First-principles data

Crystal, Space group, System, Theory, Remark, Result
rock-salt LaAs, Fm-3m, +0.5% uniaxial strain along [110], PBE, doubtful, average DOS within approximately ±0.2 eV of the Fermi level 0.102 states/eV per atom
Ge15C, Amm2, -, GFN1-xTB (tight binding), -, V/N 23 A^3/atom
SnSi3O8, P3, -, r2SCAN, -, E_f -2.6 eV per atom
intermetallic Ir11Ni, P-6m2, under uniaxial strain of -1.2% in the [1-100] direction, PBE, doubtful, total energy per atom referenced to zero strain 3.168 meV/atom